DFT results

1. ordered Ba₀.₅Ca₀.₅Hf₀.₅Zr₀.₅O₃ (No. 82), +0.5% (100) biaxial strain: r²SCAN lattice constant c 8.386 Å, density 6.492 g/cm³, mean distance to the nearest neighbour 2.192 Å, shortest distance from Hf to its first shell of neighbours 2.078 Å, longest distance from Hf to its first shell of neighbours 2.085 Å, strain normal to the (100) plane -0.374 %
2. PtS2, sheet, +2.4% biaxial strain in its plane: PET-MAD-S 1.6+D3(BJ) (machine-learned potential) (remark: without LO-TO splitting) highest zone-center phonon 322 cm⁻¹
3. ordered Sn₀.₇₅Si₀.₂₅O₂ (No. 148), +3% (101̄0) biaxial strain: PET-OMat-S (machine-learned potential) volume 10.8 Å³ per atom
4. TaNbCN (Pmn21): GGA-PBE density of states within about 0.4 eV of the Fermi level 0.507 states/eV per atom, energy relative to the Imm2 order 0.439 meV/atom
5. V₂W₂CN₃ (No. 25), +1% (001) biaxial strain: r²SCAN density of states within about 0.2 eV of the Fermi level 0.282 states/eV per atom
6. tantalum phosphide (No. 187), -1.2% (0001) biaxial strain: PET-OMat-S (machine-learned potential) volume 15.7 Å³ per atom
7. nickel (No. 225), ferromagnetic: AM05 magnetic moment 0.64 μB per atom; vs experimental value: Ni (fcc, Fm-3m): saturation moment per atom = 0.61 μB (0 K)
8. antimony trisulfide (No. 71): GGA-PBEsol density of states within about 0.2 eV of the Fermi level 0.574 states/eV per atom
9. Sr₂AgInO₄ (No. 123): PW91 volume 18.1 Å³ per atom
10. Ga2AlAsSb2 (Imm2): PET-MAD-S 1.6 (machine-learned potential) shear modulus (Hill average) 33.28 GPa, Young's modulus (Hill average) 83.16 GPa, Poisson's ratio (Hill average) 0.249, Vickers hardness (empirical estimate) 5.026 GPa, longitudinal speed of sound in a polycrystal 4.469 km/s, transverse speed of sound in a polycrystal 2.583 km/s
11. ordered Ge₀.₅Si₀.₅O₂ (No. 65): HSE06@PBE calculated band gap 5.04 eV
12. Ga₅AlAs₆ (No. 156): PW91 (remark: doubtful: it includes the strain energy of another functional's geometry) formation energy -0.38 eV per atom